DFT results

compound & symmetry & system & theory & remark & result & expt. \\
\hline
ordered AlSe$_{0.5}$S$_{0.5}$ & - & neutral aluminum-on-selenium antisite in a sheet, 36-atom supercell & revPBE+D3(BJ) & - & net spin magnetic moment per cell 1 Bohr magnetons; maximum spin magnetic moment on a single atom 0.201 Bohr magnetons & - \\
Ni2PI & Cm & (010) surface, 5.6 Å film & PBE & - & ⟨d$_{NN}$⟩ 2.273 angstrom; slab thickness between the outermost nuclei 4.344 angstrom; minimum atomic pair distance r$_{min}$ 2.171 angstrom & - \\
Bi$_2$SeTe$_2$ & R3m & ultrathin sheet, 1L nanosheet & HSE06 & - & calculated smallest direct gap 1.845 eV & bulk Bi2SeTe2 (R-3m): band gap 0.29 eV (maximum of Bi2Te3-Bi2Se3 solid solutions, near this composition) \\
D022 TaAl3 & I4/mmm & (100) surface, 11.5 Å film & r2SCAN & - & D(E) averaged from about 0.2 eV below to about 0.2 eV above E$_F$ 0.374 states/eV per atom & - \\
Fe$_5$CoNi$_2$(010) slab & Cmm2 & 9.6 Å thick & PBEsol & - & E$_{vac}$ − E$_F$ 4.92 eV & - \\
LuAlO3 & Cm & neutral Al vacancy (4-fold site), 30-atom cell & PBE+D3(BJ) & doubtful: the moment doesn't fit the electron count, so bands are partly filled on this k-mesh & net spin magnetic moment per cell 1.974 Bohr magnetons; maximum spin magnetic moment on a single atom 0.599 Bohr magnetons & - \\
Cs3Mg3Br5Cl4 & P-1 & - & PBEsol & - & m$_e$* 0.37 m0 & - \\
Zn$_6$Te$_4$SSe & P$\bar{4}$m2 & - & PET-OMAD-S (machine-learned potential) & - & C$_{44}$ 34.04 GPa; maximum zone-centre vibrational frequency of the computational cell 273.6 cm⁻¹; mixing enthalpy with respect to P$\bar{4}$m2 Zn$_6$S$_5$Se and P$\bar{4}$m2 Zn$_6$Te$_5$Se 25.26 meV atom⁻¹ & - \\
marcasite-type FeSe$_2$ & - & manganese substitutional on iron, substituted fraction x = 1/8 & PBE & doubtful: it includes the strain energy of another functional's geometry & substitution energy E$_{sub}$ -0.05 eV & - \\
ordered Ge$_{0.5}$Si$_{0.5}$O$_2$(001) slab & P2$_1$ & 14.1 Å thick & PW91 & doubtful: it includes the strain energy of another functional's geometry & surface energy per unit area 1.46 J/m^2 & - \\
TiSn3S4Se4 & P3m1 & - & PBE+D3(BJ) & - & calculated maximum gap around the Fermi energy 0.262 eV; calculated occupied-unoccupied gap 0.262 eV & - \\
CuPt-ordered GaAs$_{0.5}$Sb$_{0.5}$ & R3m & selenium substitutional on arsenic, substituted fraction x = 1/7 & PBEsol & - & D(E) averaged from about 0.4 eV below to about 0.4 eV above E$_F$ 0.120 states/eV per atom & - \\